Calculated properties

formula	space group	functional	mixing enthalpy with respect to I-4 NaAlSnSe4 and I-4 NaAlSnTe4 [meV/atom]
monoclinic SnAlNaTe2Se2	C2	AM05	-0.754